Calculated properties

At the LDA level, SnSiO4 (C2) (+3% biaxial strain in the (010) plane) shows a volume of 18.0 Å³ per atom. According to LAK, InBAsSb (Pmm2, orthorhombic) (at a pressure of 1.5 GPa) has a calculated band gap of 0.00 eV.